{"formula": "Pt3TaTeSe7", "case": "Te_Pt× center (next to 4 Se and 2 Te) in a sheet, calculated in a cell of 36 atoms", "xc": "PBEsol", "remark": "doubtful", "vacuum work function [eV]": 4.6}
{"formula": "ordered HfS1.5Se0.5", "sg": "P3m1, No. 156", "xc": "GW (G0W0@PBEsol)", "computed largest eigenvalue gap in the neighborhood of the Fermi level [eV]": 1.437, "computed electronic gap between occupied and empty levels [eV]": 1.437}
{"formula": "WMo3S2Te6", "sg": "Pm, No. 6", "case": "Bi_Mo center (site 3 of 3), 1 out of 6", "xc": "r2SCAN+SOC", "electronic DOS in a window of about ±0.4 eV centered on the Fermi energy [states/eV per atom]": 0.325}
{"formula": "NbO2I", "case": "Br_I center in a sheet, 12.5% Br doping", "xc": "HSE06", "remark": "doubtful", "conduction band minimum below the vacuum level [eV]": 4.5}
{"formula": "ErCuAl", "sg": "P-62m, No. 189", "case": "(10-10) facet, 6.0 Å thick film", "xc": "PBEsol", "magnetization M [μB/atom]": 0.8}
{"formula": "V2WSi3Ge3", "sg": "C2, No. 5", "xc": "LDA", "remark": "doubtful: it includes the strain energy of another functional's geometry", "formation energy per atom [eV per atom]": -0.3}
{"formula": "Ta5Rh4Pd", "sg": "P4/mmm, No. 123", "case": "(101) facet, 8.4 Å thick film", "xc": "HSE03", "electronic DOS in a window of about ±0.2 eV centered on the Fermi energy [states/eV per atom]": 0.628}
{"formula": "Ruddlesden–Popper NaPrTiO4", "case": "(100) facet, 3.7 Å thick film", "xc": "HSE06", "maximum local spin moment [Bohr magnetons]": 1.869}
{"formula": "Zr4PdAg", "sg": "P4/mmm, No. 123", "case": "v_Zr× center (12-fold site), 24-atom supercell, elemental reference states", "xc": "MACE-MPA-0 (machine-learned potential)", "formation energy [eV]": 2.4}
{"formula": "ilmenite-type CaSnO3", "case": "Au_Sn center, 12.5% Au doping", "xc": "r²SCAN", "net μ_spin per cell [Bohr magnetons]": 1, "maximum local spin moment [Bohr magnetons]": 0.356}
{"formula": "MgHfPd2", "sg": "P63/mmc, No. 194", "case": "Hf_Mg× center, calculated in a cell of 32 atoms", "xc": "optB86b-vdW", "electronic DOS in a window of about ±0.4 eV centered on the Fermi energy [states/eV per atom]": 0.613}
{"formula": "La4In2O", "sg": "I4/mmm", "case": "neutral O vacancy, 35-atom cell", "xc": "vdW-DF3-opt2", "electronic DOS in a window of about ±0.4 eV centered on the Fermi energy [states/eV per atom]": 1.016}
{"formula": "Ga7AlAs2Sb6", "sg": "Cm", "case": "neutral Ga vacancy (site 4 of 5), 32-atom cell", "xc": "r2SCAN+D4", "computed largest eigenvalue gap in the neighborhood of the Fermi level [eV]": 0.219, "computed electronic gap between occupied and empty levels [eV]": 0.000}
{"formula": "Ta2Mo2S3Se5", "sg": "P3m1, No. 156", "case": "v_Se× center (site 1 of 5), 48-atom supercell, elemental reference states", "xc": "rVV10", "formation energy [eV]": 2.9}
{"formula": "Sc2MnTeO8", "sg": "Cmmm, No. 65", "xc": "DD-PBE0", "computed largest eigenvalue gap in the neighborhood of the Fermi level [eV]": 2.280, "computed electronic gap between occupied and empty levels [eV]": 2.280, "maximum local spin moment [Bohr magnetons]": 2.704}
{"formula": "ThOsSi3", "sg": "I4mm", "case": "neutral Os vacancy, 25-atom cell", "xc": "PBEsol", "electronic DOS in a window of about ±0.4 eV centered on the Fermi energy [states/eV per atom]": 0.420}
{"formula": "Zr5Se5O3", "sg": "Cm, No. 8", "xc": "r²SCAN", "average bond length from O to its 3 closest atoms [Å]": 2.163, "average bond length from Se to its 3 closest atoms [Å]": 2.703}
{"formula": "Zr3O", "sg": "R-3c, No. 167", "case": "Na_Zr center, 1 out of 24", "xc": "PBEsol", "substitution energy [eV]": 2.3}
{"formula": "chalcopyrite AgAlS2", "case": "Sb_Ag center, 1 out of 10", "xc": "r²SCAN", "unit cell dimension a [Å]": 5.805, "cell length c [Å]": 10.24, "change in average atomic volume [%]": 1.579}
{"formula": "Zr3TiIn3Se8", "sg": "R-3m, No. 166", "case": "v_Zr× center, calculated in a cell of 30 atoms", "xc": "r²SCAN", "electronic DOS in a window of about ±0.4 eV centered on the Fermi energy [states/eV per atom]": 0.325}
{"formula": "Na2Li2CaBi2", "sg": "R-3m, No. 166", "xc": "r2SCAN+SOC", "remark": "doubtful: it includes the strain energy of another functional's geometry", "formation energy per atom [eV per atom]": -0.7}
{"formula": "B3P2As", "sg": "Pmm2, No. 25", "case": "As_B× center (site 3 of 4), 24-atom supercell, elemental reference states", "xc": "HSE06", "remark": "doubtful: it includes the strain energy of another functional's geometry", "formation energy [eV]": 4.6}
{"formula": "Hg2TeBr3", "sg": "P21/c, No. 14", "case": "Li_i× center, calculated in a cell of 24 atoms", "xc": "r2SCAN+D3(BJ)", "largest host-atom relaxation distance [Å]": 1.423}
{"formula": "Fr2RbSb", "sg": "P63/mmc, No. 194", "xc": "mBEEF", "remark": "doubtful: it includes the strain energy of another functional's geometry", "formation energy per atom [eV per atom]": -0.4}